{"formula": "LuPd2Si", "sg": "Pnma", "case": "r2SCAN structure, axes c < b < a", "xc": "HSE06", "product ρλ of resistivity and mean free path (constant mean free path, along a) [×10⁻¹⁶ Ω m²]": 40.8, "product ρλ of resistivity and mean free path (constant mean free path, along b) [×10⁻¹⁶ Ω m²]": 19.2, "product ρλ of resistivity and mean free path (constant mean free path, along c) [×10⁻¹⁶ Ω m²]": 46.7, "product ρλ of resistivity and mean free path (constant mean free path, from the conductivity's mean over directions) [×10⁻¹⁶ Ω m²]": 30.6}
{"formula": "non-crystalline SiO₂ with 4.1 surface OH groups per square nanometer", "case": "reaction O-H* + Si(nPr)(OMe)3 → O-Si(nPr)(OMe)2* + MeOH (Si(nPr)(OMe)3 = trimethoxy(propyl)silane), 1.45 nm² cell", "xc": "ωB97M-V//r2SCAN+rVV10 with a CCSD(T) cluster correction", "remark": "not checked against measurements; one patch of a glass that a learned potential made; the slab has a lower form", "reaction energy (from the separated reactants to the adsorbed products) [eV]": -1.32, "reaction energy (from the separated reactants to the separated products) [eV]": -0.93, "desorption energy of the gaseous product [eV]": 0.39}